DFT results

TASK predicts that V on Si's site near the interface of nitrided SiO2 on the polar faces of 4H-SiC (3.1 Å into the 4H-SiC from interface 1, the Si face, (0001), of 4H-SiC against nitrided SiO2) (remark: one site in one model; shallow levels aren't counted) has a favoured charge state with the Fermi energy at the 4H-SiC VBM of 1 e and an equilibrium defect charge with E_F aligned to the bottom of the conduction band of 4H-SiC of -1 e.